Simulation summary

- FeCo₂Ni (space group Pmm2): DFT-PBEsol lattice constant a 2.460 Å, lattice constant b 4.011 Å, lattice constant c 4.272 Å, density 9.156 g/cm³, mean distance to the nearest neighbour 2.453 Å, mean distance from Co to its 12 nearest neighbours 2.461 Å
- ScZnInO4 (space group R3m), Cl substituting for O (next to 1 Sc and 3 Zn), 1 in 16: DFT-PBEsol lattice constant a 3.428 Å, lattice constant c 27.26 Å, mean distance from the doped site to its 4 nearest neighbours 2.446 Å, change in volume per atom 4.782 %
- NbSnTe₄ (space group P2/m), Pt substitutional on Sn, 1/4 substitution: PBE+D3(BJ) lattice constant a 6.153 Å, lattice constant b 3.770 Å, lattice constant c 7.352 Å, mean distance from the doped site to its 6 nearest neighbours 2.716 Å, change in volume per atom -1.798 %
- NaIO₂F₂ (space group Cmcm), Pb substitutional on Na, 1/4 substitution: DFT-r2SCAN lattice constant a 7.301 Å, lattice constant b 7.377 Å, lattice constant c 7.311 Å, mean distance from the doped site to its 6 nearest neighbours 2.437 Å, change in volume per atom 7.181 %